Compound	System	Theory	Remark	Encounter complex energy relative to the infinitely separated molecule and glass [eV]
hydrogenated amorphous silicon carbonitride (SiCN:H) with 39% H (modelled as Si36N22C28H54)	reaction Si-H + H2 → Si-H + H2 of one molecule with one Si-H bond, at one 1.46 Å bond picked for a low product, with the attacked Si bonded to 1 H and 3 N, and the leaving H to 1 Si	PBE0-D3(BJ) on r2SCAN+rVV10 geometries	not checked against measurements; the glass is a bond-switching model	-0.07
Si27C18O45H54 supercell representing low-k OSG (SiCOH) with 2 terminal methyls per 3 Si	reaction Si-CH3 + HF → Si-F + CH4 of one molecule with one Si-CH3 bond, a single 1.84 Å bond, picked for its low product energy, between the attacked Si (bound to 3 O, 1 C) and the leaving C (bound to 3 H, 1 Si, angles to the bond 107°, 112°, 113°)	r2SCAN on r2SCAN+rVV10 geometries	not checked against measurements; the glass is a bond-switching model	-0.16